Simulation summary

isolated slab of 4 cation layers cleaved from bulk rutile TiO2 (P42/mnm) along the (110) plane, 2×1 supercell, 2 HF adsorbed on each surface per 38 Å² cell by one-shot HSE06 on r2SCAN+rVV10 orbitals and geometries (remark: not checked against measurements; these methods wrongly put other TiO2 phases below rutile) → total energy referenced to the bulk P42/mnm rutile phase and isolated HF molecules (T = 0 K) -133.8 meV per cation